Crystal; Space group; Case; Functional; Remark; Result
LaZnGa3; P-1, triclinic; neutral antisite La on the Zn sublattice (La(Zn)), 30-site supercell, all Δμ = 0 relative to the elemental phases; DFT-PBEsol; -; formation energy E_f 0.50 eV
Zr2Ni3Sn2; R3m, rhombohedral; (11-20) surface, 10.9 Å thin film; DFT-r2SCAN; -; "mean nearest-neighbour distance 2.596 angstrom; slab thickness between the outermost nuclei 9.050 angstrom; smallest interatomic separation 2.492 angstrom"
rock-salt CdS; -; Sb-for-Cd substitution (Sb(Cd)), x_Sb = 25%; rSCAN; doubtful; "total magnetization of the cell 0.294 μ_B; largest on-site spin moment 0.092 μ_B"
Cd5HgS6; P2, monoclinic; Bi-for-S substitution (Bi(S)) (next to 4 Cd), 1/12 substitution; DD-RSH-CAM; doubtful; "total magnetization of the cell 1 μ_B; largest on-site spin moment 0.349 μ_B"
MgNd2Ni2; P4/mbm; -; DFT-HSE06; -; calculated VBM–CBM gap 0.00 eV
ScHfN2; R-3m, rhombohedral; -; PET-OMat-S (machine-learned potential); -; ΔEf -1.97 eV per atom
Y2BiO2; Fmmm, orthorhombic; -; DFT-r2SCAN; -; volume 20.2 Å³/atom
Ti4Ag3; I4/mmm; (110) surface, 10.2 Å film; r2SCAN+rVV10; -; work function 3.97 eV
MgCd5Te6; P-4m2; I substituting for Te (site 1 of 3), 1 in 12; r2SCAN+D4; -; "calculated largest gap near EF 1.276 eV; calculated E_LUMO − E_HOMO 0.000 eV"
BaCdBiF; -; (100)-oriented film, approximately 9 Å thick, indexed in the ordered unit cell, with Sb on the outermost Bi sites; HISS; -; calculated VBM–CBM gap 1.26 eV
SrGeN2; I-42d, tetragonal; -; DFT-PBEsol; -; volume 14.3 Å³/atom
Pt2PdSe6; P-31m, trigonal; -; r2SCAN+rVV10; -; D(E) averaged from about 0.2 eV below to about 0.2 eV above EF 0.238 states/eV per atom
L12 ZrPt3; Pm-3m; (111) surface, 6.9 Å film; DFT-r2SCAN; -; calculated VBM–CBM gap 0.00 eV
YAlN2; Pna21; Pb substituting for Y, 1 in 8; PET-OMat-S (machine-learned potential); -; substitution energy 4.90 eV
ZrTiSi2O8; I-4, tetragonal; -; DFT-PBEsol; doubtful: it relaxed to a cell whose proportions differ from the given one's by over 8%; "reciprocal of the direction-averaged inverse hole effective mass 1.417 m_e; energy relative to the composition-weighted average of ZrSiO4 and TiSiO4 in their I41/a forms 17.32 meV per atom"
Hf2ZrIrAu2Al3; Amm2, orthorhombic; -; HISS; -; D(E) averaged from about 0.4 eV below to about 0.4 eV above EF 0.375 states/eV per atom
Sr4SbTe3; Pm-3m, cubic; Pb-for-Sb substitution (Pb(Sb)), 1/4 substitution; DFT-r2SCAN; -; D(E) averaged from about 0.4 eV below to about 0.4 eV above EF 0.472 states/eV per atom
BaSrTiRuO6; F-43m, cubic; -; SevenNet-0 (machine-learned potential); -; volume 12.8 Å³/atom
CuCN2; Cmcm, orthorhombic; nanosheet, 2 ML; rev-vdW-DF2; doubtful; energy of cleavage 0.45 J/m2
UIr2Ge2; I4/mmm, tetragonal; -; BEEF-vdW; not the ground state; "D(E) averaged from about 0.4 eV below to about 0.4 eV above EF 1.439 states/eV per atom; DOS spin polarization near EF 67.25 %; largest on-site spin moment 2.298 μ_B"
BaPd2InAl; Cmme, orthorhombic; La-for-Ba substitution (La(Ba)), 1/6 substitution; PET-OMat-S (machine-learned potential); -; substitution energy -0.58 eV
Y2Sc2Ge2N; I4/mmm, tetragonal; (100) surface, 10.6 Å thin film; DFT-r2SCAN; -; work function 3.39 eV
Ni3Fe; Cm; neutral O interstitial, 32-atom cell, Ni-rich; DFT-r2SCAN; -; formation energy E_f 0.04 eV
LaVN2; P31; O substituting for N, 1 in 18; DFT-HSE06; doubtful: it includes the strain energy of another functional's geometry; substitution energy -1.93 eV